compound	symmetry	theory	first moment of the normalized rubidium partial phonon density of states [cm-1]	first moment of the normalized gallium partial phonon density of states [cm-1]	first moment of the normalized hydrogen partial phonon density of states [cm-1]
RbGaH₂	Pnma, no. 62	r²SCAN	70	151	915